Calculated properties

DFT-r2SCAN run on MgGa₁₄Sn (No. 38) finished: density of states at the Fermi energy = 0.38 per eV per atom
DFT-r2SCAN run on Ag₂InGeS₄ (No. 82) finished: density of states at the Fermi energy = 0.42 per eV per atom
DFT-r2SCAN run on Sr2MgSn8 (P4/mmm) finished: density of states at the Fermi energy = 0.55 per eV per atom
DFT-r2SCAN run on BaAu9In2 (R-3m) finished: density of states at the Fermi energy = 0.34 per eV per atom
r2SCAN+rVV10 run on La₄Te₃ (No. 220) finished: density of states at the Fermi energy = 0.33 per eV per atom
DFT-r2SCAN run on Ti₆CoN (No. 2) finished: density of states at the Fermi energy = 0.67 per eV per atom
r2SCAN+rVV10 run on Ni₂BiS (No. 51) finished: density of states at the Fermi energy = 0.54 per eV per atom
r2SCAN+rVV10 run on Cu₂GeTe₄ (No. 121) finished: density of states at the Fermi energy = 0.56 per eV per atom
DFT-r2SCAN run on BaCaGaGeN (No. 11) finished: density of states at the Fermi energy = 0.016 per eV per atom
DFT-r2SCAN run on La₃IrPt₂Sn₃ (No. 189) finished: density of states at the Fermi energy = 0.30 per eV per atom
DFT-r2SCAN run on La6AlGe2 (Immm) finished: density of states at the Fermi energy = 0.62 per eV per atom
DFT-r2SCAN run on SrLaPd2As2 (P-3m1) finished: density of states at the Fermi energy = 0.24 per eV per atom
DFT-r2SCAN run on YV₂Al₂₀ (No. 227) finished: density of states at the Fermi energy = 0.35 per eV per atom
DFT-r2SCAN run on CoRu4Al5 (P4/mmm) finished: density of states at the Fermi energy = 0.69 per eV per atom
r2SCAN+U+rVV10 run on Co2PuI8 (P-1) finished: density of states at the Fermi energy = 0.57 per eV per atom
DFT-r2SCAN run on Rh₃Zn₂ (No. 123) finished: density of states at the Fermi energy = 0.63 per eV per atom
DFT-r2SCAN run on La₄Zn₃Sn (No. 166) finished: density of states at the Fermi energy = 1.07 per eV per atom
DFT-r2SCAN run on Pd₂CuAg₂ (No. 15) finished: density of states at the Fermi energy = 0.31 per eV per atom
DFT-r2SCAN run on Ti₈FeCo₂ (No. 12) finished: density of states at the Fermi energy = 0.59 per eV per atom
DFT-r2SCAN run on ZrZn₂Ga₃ (No. 65) finished: density of states at the Fermi energy = 0.23 per eV per atom
DFT-r2SCAN run on Sc3Zn9Ga2 (Immm) finished: density of states at the Fermi energy = 0.40 per eV per atom
DFT-r2SCAN run on TaNbMnB₄ (No. 44) finished: density of states at the Fermi energy = 0.24 per eV per atom
DFT-r2SCAN run on Hf6ZnSe2 (P-62m) finished: density of states at the Fermi energy = 0.39 per eV per atom
DFT-r2SCAN run on DyAsSe (No. 62) finished: density of states at the Fermi energy = 0.005 per eV per atom
DFT-r2SCAN run on SmZn₅ (No. 191) finished: density of states at the Fermi energy = 0.31 per eV per atom
DFT-r2SCAN run on Ni₂Ru₄Pt₃ (No. 12) finished: density of states at the Fermi energy = 0.86 per eV per atom
DFT-r2SCAN run on Y₃Al₂Ge₄ (No. 12) finished: density of states at the Fermi energy = 0.37 per eV per atom
r2SCAN+rVV10 run on SrBi₃ (No. 221) finished: density of states at the Fermi energy = 0.42 per eV per atom
DFT-r2SCAN run on La₂NiS (No. 63) finished: density of states at the Fermi energy = 0.73 per eV per atom
DFT-r2SCAN run on Ba2InReO6 (Fm-3m) finished: density of states at the Fermi energy = 0.45 per eV per atom
DFT-r2SCAN run on NbV₄Cr₅ (No. 123) finished: density of states at the Fermi energy = 0.97 per eV per atom
DFT-r2SCAN run on Sm-type terbium metal finished: density of states at the Fermi energy = 0.86 per eV per atom